Computed values

According to HSE06, Mg7V9O16 (space group P-1) has a computed band gap of 2.90 eV. At the r²SCAN level, Sr2SmSbO6 (space group P21/c) (remark: 4f moments left out) shows a net magnetization of 0.00 Bohr magnetons per atom. According to r²SCAN+rVV10, TiCuGa2 (space group P4/mmm) has a density ρ of 7.38 g/cm^3, a formation energy with respect to competing phases of -30 meV atom⁻¹, a cohesive energy of the solid of 4.19 eV per atom and a total density of states (TDOS) at EF of 0.38 per eV per atom. According to r²SCAN+rVV10, SrSe2S (space group P-42_1m) has a density ρ of 4.62 g/cm^3, a formation energy with respect to competing phases of 109 meV atom⁻¹ and a cohesive energy of the solid of 3.73 eV per atom. According to r²SCAN, ZnAlAsSe (space group Pmn21) has an atomic volume of 22.8 Å^3/atom. At the r²SCAN level, Ca4CrN4(1 0 1) surface (space group Pnma) (no spin) shows an ionisation energy of 2.91 eV. At the r²SCAN level, a neutral Te vacancy in Y2SiTe (space group I41/amd) (Te-rich) shows a formation energy of 3.96 eV. At the the study of a defect (r²SCAN, against HSE06's band edges) level, a native O interstitial in Y3AlO6 (space group Cmc2_1) shows a ΔEf of the defect at midgap under optimal growth conditions for its formation of 1.06 eV and an interstitial formation energy at mid-gap (elemental reference) of -0.04 eV. At the HSE06 level, disodium tin trioxide (Na2SnO3) (space group C2/c) shows an atomic volume of 12.1 Å^3/atom. According to HSE06 with spin-orbit coupling, AgBiOS (space group P4/nmm) has a minimum direct gap minus fundamental gap from HSE06 with spin-orbit coupling of 0.36 eV and a HSE06 band gap reduction due to spin-orbit coupling of 0.25 eV. According to r²SCAN+rVV10, Hf3ZrO(2 0 -1) surface (space group Cm) has an E_surf of 2.31 J m-2. At the r²SCAN+U level, a (2 0 1) slab of germanium(IV) oxide (GeO2) (space group C2/m) shows an E_ads(NH3) on a metal or metalloid ion of -1.62 eV. According to PBEsol, Ca3Pd4Ge4 (space group Immm) has a heat of formation of -0.76 eV per atom. At the r²SCAN+rVV10 level, Ti11O18 (space group P1) shows an atomic volume of 10.4 Å^3/atom. According to r²SCAN, UIrSn (space group P-62m) has a computed band gap of 0.00 eV. At the r²SCAN level, andalusite-type Al2GeO5 shows a heat of formation of -2.74 eV per atom. At the r²SCAN level, Re2FeGe5 (space group P-4n2) shows a net magnetization of 0.00 Bohr magnetons per atom. According to r²SCAN, spinel CuRh2Se4 has a density ρ of 7.11 g/cm^3, a formation energy with respect to competing phases of -40 meV atom⁻¹, a cohesive energy of the solid of 4.04 eV per atom and a total density of states (TDOS) at EF of 0.75 per eV per atom. According to r²SCAN+rVV10, Ag8Au3 (space group C2/m) has a K0 of 127 GPa. At the r²SCAN+rVV10 level, Nd2TeS2 (space group P-3m1) shows a density ρ of 5.55 g/cm^3 and a formation energy with respect to competing phases of 2 meV atom⁻¹. At the r²SCAN level, MgB2O4 (space group P21/c) shows a heat of formation of -2.72 eV per atom. According to r²SCAN+rVV10, Sr11Bi10 (space group Immm) has a computed band gap of 0.00 eV. According to r²SCAN+rVV10, the (010) surface of Zn2AlO2N (space group Cmc21) has a VBM depth below vacuum (semi-local functional) of 6.31 eV and an EA (semi-local DFT) of 4.04 eV. According to r²SCAN, Ta4Nb4Ru (space group C2/m) has a density ρ of 12.70 g/cm^3, a formation energy with respect to competing phases of 9 meV atom⁻¹, a cohesive energy of the solid of 7.25 eV per atom and a total density of states (TDOS) at EF of 0.91 per eV per atom.